crystal  space group  system  theory  calculated band gap [eV]  measured
wurtzite ZnS  P63mc  (10-10) surface, 13.1 Å film  PBE+D3  2.33  bulk ZnS (2H, P63mc): band gap = 3.91 eV (2 K, gap at Gamma)